First-principles data

Q: What does r2SCAN give for MgMn6Sn4Si2 (P6/mmm)?
A: The largest atomic moment is 3.30 μB, the magnetisation is 0.00 T, the size of the spin polarisation at Fermi level is 0.00 % and the lead of parallel spins over the best other order is -34 meV per magnetic atom.

Task: estimate the r2SCAN+rVV10 result for Nb4HSe8 (P6_3/mmc).
Answer: largest atomic moment 0.44 μB, magnetisation 0.00 T and lead of parallel spins over the best other order -43.6 meV per magnetic atom

Task: estimate the r2SCAN result for Co3Al4 (R-3m) (remark: the magnetic order is undecided).
Answer: largest atomic moment 0.42 μB, magnetisation 0.14 T, size of the spin polarisation at Fermi level 51 % and lead of parallel spins over the best other order -1 meV per magnetic atom

Task: estimate the r2SCAN+U+rVV10 result for CuGa2(SeO3)4 (P2_1/c) (remark: the magnetic order is undecided).
Answer: largest atomic moment 0.73 μB, magnetisation 0.00 T and lead of parallel spins over the best other order 0.0 meV per magnetic atom

Task: estimate the r2SCAN+U result for Lu3TiO6 (Ia-3) (remark: the magnetic order is undecided).
Answer: largest atomic moment 0.73 μB, magnetisation 0.09 T and lead of parallel spins over the best other order 0.0 meV per magnetic atom

Task: estimate the r2SCAN+rVV10 result for KHf12B16Bi7 (P3m1) (remark: the magnetic order is undecided).
Answer: largest atomic moment 0.08 μB, magnetisation 0.02 T and size of the spin polarisation at Fermi level 1 %

Task: estimate the r2SCAN result for Na2MnPt9Si5 (C2).
Answer: largest atomic moment 4.15 μB, magnetisation 0.00 T, size of the spin polarisation at Fermi level 0.00 % and lead of parallel spins over the best other order -16 meV per magnetic atom

Q: What does r2SCAN give for NaMnW2O8 (P-1)?
A: The largest atomic moment is 3.21 μB, the magnetisation is 0.00 T and the lead of parallel spins over the best other order is -13 meV per magnetic atom.

Task: estimate the r2SCAN+U+rVV10 result for Cu5CdSi8O20(OH)4 (P1) (remark: the magnetic order is undecided).
Answer: largest atomic moment 0.75 μB, magnetisation 0.03 T and lead of parallel spins over the best other order -5 meV per magnetic atom

Q: What does r2SCAN+U give for NiCr2Si2O8 (P2_1/c)?
A: The largest atomic moment is 2.42 μB, the magnetisation is 0.00 T and the lead of parallel spins over the best other order is -21 meV per magnetic atom.

Q: What does r2SCAN give for KMnS2 (I-4m2)?
A: The largest atomic moment is 3.71 μB, the magnetisation is 0.50 T, the size of the spin polarisation at Fermi level is 100 % and the lead of parallel spins over the best other order is 30 meV per magnetic atom.

Task: estimate the r2SCAN+U result for CrNbMo2O10 (Pmc2_1).
Answer: largest atomic moment 2.30 μB, magnetisation 0.00 T and lead of parallel spins over the best other order -7 meV per magnetic atom